First-principles data

Calculations on Al₄Ga₄AsSb₇ in P1, No. 1 with r²SCAN yield a lattice constant a of 4.318 Å, a lattice constant b of 7.458 Å and a lattice constant c of 14.93 Å.